Sr2Ca4Te3Se3 (C2/m) by MS0 (remark: doubtful) → me* 0.39 mₑ
Zn8SSe7 (P3m1) by CAM-B3LYP → calculated minimum direct band gap 5.038 eV